First-principles data

At the harmonic transition-state theory on r2SCAN+rVV10//rev-vdW-DF2 level, the reaction Rh(EtCp)(cod)* + O* → Rh(cyclo[CCH2CH2CHCHCH2CH2CH])(EtCp)* + OH* on Rh(100) (cod: 1,5-cyclooctadiene) (remark: the same calculation in rev-vdW-DF2 missed its lab check on barriers; an adsorbed state has a lower form, perhaps behind a barrier) shows a log₁₀(k_1/s⁻¹), forward step, per site with θ = 1 for each adsorbed reactant, T = 200 °C of -0.4, a log₁₀(k_1/s⁻¹), forward step, per site with θ = 1 for each adsorbed reactant, T = 300 °C of 1.8 and a log₁₀(k_1/s⁻¹), forward step, per site with θ = 1 for each adsorbed reactant, T = 400 °C of 3.4.

At the harmonic transition-state theory on RPBE//rev-vdW-DF2 level, the reaction TiCpCl3* → TiCl3* + (Cp)* on Si-terminated C54-TiSi2(111) precovered with 8.8 Si per nm² (1.36 nm² cell) (remark: may be too fast, as any rise to the separated fragments isn't counted; the reactant is unbound in this method, so this means little) shows a log10 of the forward rate coefficient in s⁻¹ at 200 °C of -9.8, a log10 of the forward rate coefficient in s⁻¹ at 300 °C of -6.0 and a log10 of the forward rate coefficient in s⁻¹ at 400 °C of -3.2.

According to harmonic transition-state theory on optB88-vdW//rev-vdW-DF2, the reaction ScCp3* → ScCp2* + (Cp)* on Al/Sc-terminated Al3Sc(111) precovered with 2.5 (Cp) per nm² (slab cell with a surface area of 2.03 nm²) (remark: the same calculation in rev-vdW-DF2 missed its lab check on clean surfaces' barriers; the surface itself rearranges; an adsorbed state may be short-lived; only an estimate, as no saddle converged; may be too fast, as any rise to the separated fragments isn't counted) has a log10 of the forward rate coefficient in s⁻¹ at 200 °C of 5.9, a log10 of the forward rate coefficient in s⁻¹ at 300 °C of 7.2 and a log10 of the forward rate coefficient in s⁻¹ at 400 °C of 8.1.

According to harmonic transition-state theory on r2SCAN+rVV10//rev-vdW-DF2, the reaction HfH(NH2)CpCl* → HfH(NH2)Cl* + (Cp)* on Hf/N-terminated HfN(100) (remark: the same calculation in rev-vdW-DF2 missed its lab check on barriers) has a log10 of the forward rate coefficient in s⁻¹ at 200 °C of -6.9, a log10 of the forward rate coefficient in s⁻¹ at 300 °C of -3.4, a log10 of the forward rate coefficient in s⁻¹ at 400 °C of -0.9 and a log10 k_b (s⁻¹ per site, unit coverages) at 300 °C of 1.7.